First-principles data

PbSiCl6 [C2, No. 5], [100] axis strained uniaxially by +1.2%
functional: MACE-MPA-0+D3(BJ) (machine-learned potential)
E_strain: 0.133 meV/atom
uniaxial stress (tension positive): 0.119 GPa

CoNiTi2O6 (cobalt nickel titanium oxide) [R3, No. 146], [0001] axis strained uniaxially by +1.5%
functional: MACE-MPA-0 (machine-learned potential)
E_strain: 1.558 meV/atom
uniaxial stress (tension positive): 3.216 GPa

MoS2 (molybdenum disulfide), sheet, uniaxially strained by -2% along a shortest lattice vector
functional: REBO (force field)
E_strain: 5.132 meV/atom
uniaxial stress as force per unit width (positive for tension): -2.885 N/m

BaCaF2Cl2 [P4mm, No. 99], [001] axis strained uniaxially by -0.8%
functional: SevenNet-0 (machine-learned potential)
E_strain: 0.159 meV/atom
uniaxial stress (tension positive): -0.303 GPa

Si3Ge5 [Pm, No. 6], biaxial ε∥ = +1%, (010) plane
functional: PET-MAD-S 1.6 (machine-learned potential)
E_strain: 2.176 meV/atom
avg. in-plane stress (+ = tension): 1.574 GPa

SiGe [Ama2, No. 40], [001], [010] shear strain component = +3%
functional: Tersoff (force field)
E_strain: 4.103 meV/atom
stress in shear: 2.058 GPa

NbTaAl6 intermetallic [C2/m, No. 12], biaxial ε∥ = +1%, (001) plane
functional: PET-OMat-S (machine-learned potential)
E_strain: 2.556 meV/atom
avg. in-plane stress (+ = tension): 2.481 GPa

TiN (titanium nitride), biaxial ε∥ = +1.6%, (111) plane
functional: MEAM (force field)
E_strain: 9.022 meV/atom
avg. in-plane stress (+ = tension): 9.176 GPa

FeNiB2 (iron nickel boride) [Pmn2_1, No. 31], [100] axis strained uniaxially by -0.75%
functional: CHGNet 0.3.0 (machine-learned potential)
E_strain: 0.227 meV/atom
uniaxial stress (tension positive): -0.971 GPa

Ba3Al2Si2 (barium aluminum silicide) [Immm, No. 71], biaxial ε∥ = -1%, (001) plane
functional: PET-OMAD-S (machine-learned potential)
E_strain: 1.493 meV/atom
avg. in-plane stress (+ = tension): -0.737 GPa

CuPt-ordered GaAlAs2 [R3m, No. 160], [0001] axis strained uniaxially by -2.25%
functional: DFT (LDA)
E_strain: 4.738 meV/atom
uniaxial stress (tension positive): -2.992 GPa

Mg3Zn2O5 [R-3m], -3% uniaxial strain along [1-100]
functional: DFT-PBEsol
E_strain: 7.286 meV/atom
uniaxial stress (tension positive): -8.277 GPa

rhombohedral barium titanate, [0001] axis strained uniaxially by -1.5%
functional: rigid-ion Morse (force field)
remark: doubtful
E_strain: 2.826 meV/atom
uniaxial stress (tension positive): -4.726 GPa

Ti2VS4Se2 [P3m1, No. 156], -3% biaxial strain parallel to (0001), zero out-of-plane strain
functional: PBE+D3(BJ)
remark: doubtful
E_strain: 15.06 meV/atom

39R-SiC [R3m], +1.5% biaxial strain in the (11-20) plane
functional: DFT-PBEsol
E_strain: 7.550 meV/atom
avg. in-plane stress (+ = tension): 7.913 GPa

Sb2AsPO10 [C2], -1.5% uniaxial strain along [001]
functional: DFT-PBE
E_strain: 2.364 meV/atom
uniaxial stress (tension positive): -3.381 GPa